| Crystal | Symmetry | System | Theory | Calculated energy band gap [eV] |
|---|---|---|---|---|
| Ga6AlAs6Sb | Cm | at 2 GPa | HSE06@PBE | 1.22 |